formula; system; functional; remark; C_Q(¹⁷O) [MHz]
a-InGaZnO4 at a low density of 5.53 g/cm³; "O atom (bonded to 2 In and 2 Ga; to 3 In and 1 Ga without the defect; 3.01 Å from the defect) at an O vacancy holding one H (charge -1; as H on metal; the missing O was bonded to 2 In, 1 Ga and 1 Zn; nearest metals Zn at 1.6 Å, In at 2.0 Å, In at 2.7 Å, Ga at 3.3 Å and Zn at 3.4 Å)"; HSE06 on r2SCAN geometries; "such values missed their lab check; a learned potential made the glass; metals trap two of the electrons, and in HSE06 such forms are almost never as stable as charge +1; includes a lasting rearrangement of the glass"; -3.95